Calculated properties

[r²SCAN] Ag on a Cu site at the Σ5 (310)[001] symmetric tilt grain boundary of θ-phase CuAl2, one solute atom per 0.91 nm² (remark: not checked against measurements): lowest segregation energy, referenced to a substitutional site in bulk CuAl2 (negative values favour segregation) = -0.09 eV